SCAN predicts that Nb2Mn4Si5 in Ibam, no. 72 has a largest local moment of 2.58 Bohr magnetons, a saturation magnetization of 0.00 T, an abs(P(E_F)) of 0.00 % and an energy gain of the FM state over the most stable alternative spin configuration of -63 meV per magnetic atom. r²SCAN predicts that Ba4CuNiTi2O12 in Cm, no. 8 (remark: the magnetic order is undecided) has a largest local moment of 0.41 Bohr magnetons, a saturation magnetization of 0.04 T and an energy gain of the FM state over the most stable alternative spin configuration of 0.0 meV per magnetic atom. r²SCAN+rVV10 predicts that NaLiLa6Co4Zn2B4 in P4mm (remark: the magnetic order is undecided) has a largest local moment of 0.23 Bohr magnetons, a saturation magnetization of 0.02 T, an abs(P(E_F)) of 7 % and an energy gain of the FM state over the most stable alternative spin configuration of 0.0 meV per magnetic atom. r²SCAN+U predicts that Zn2Fe3RhO8 in P4_332, no. 212 (remark: the magnetic order is undecided) has a largest local moment of 4.01 Bohr magnetons, a saturation magnetization of 1.16 T and an energy gain of the FM state over the most stable alternative spin configuration of -1 meV per magnetic atom. r²SCAN+U+rVV10 gives CuCrO4 in P21/m a largest local moment of 0.70 Bohr magnetons, a saturation magnetization of 0.00 T and an energy gain of the FM state over the most stable alternative spin configuration of -28 meV per magnetic atom. r²SCAN gives Lu6Nb3C8 in P-31m, no. 162 a largest local moment of 0.04 Bohr magnetons, a saturation magnetization of 0.04 T and an abs(P(E_F)) of 12 %. r²SCAN gives GaNb4Se8 in R3m, no. 160 (remark: the magnetic order is undecided) a largest local moment of 0.38 Bohr magnetons, a saturation magnetization of 0.04 T and an energy gain of the FM state over the most stable alternative spin configuration of 2 meV per magnetic atom. r²SCAN gives MnAlB in Cmcm, no. 63 a largest local moment of 2.37 Bohr magnetons, a saturation magnetization of 0.00 T, an abs(P(E_F)) of 0.00 % and an energy gain of the FM state over the most stable alternative spin configuration of -97 meV per magnetic atom. r²SCAN predicts that Ho6Ni13Ga3 in R-3m, no. 166 (remark: 4f moments left out; the magnetic order is undecided) has a largest local moment of 0.35 Bohr magnetons, a saturation magnetization of 0.00 T, an abs(P(E_F)) of 0.00 % and an energy gain of the FM state over the most stable alternative spin configuration of -3 meV per magnetic atom. r²SCAN predicts that TaNbHg in P4/nmm, no. 129 (remark: the magnetic order is undecided) has a largest local moment of 0.32 Bohr magnetons, a saturation magnetization of 0.09 T, an abs(P(E_F)) of 34 % and an energy gain of the FM state over the most stable alternative spin configuration of 3 meV per magnetic atom. r²SCAN+rVV10 predicts that 4Hb-TaS2 (remark: the magnetic order is undecided) has a largest local moment of 0.26 Bohr magnetons, a saturation magnetization of 0.00 T and an abs(P(E_F)) of 0.00 %. HSE06 gives Ga8Ti7WO28 in P1 (remark: the magnetic order is undecided) a largest local moment of 0.69 Bohr magnetons and a saturation magnetization of 0.04 T.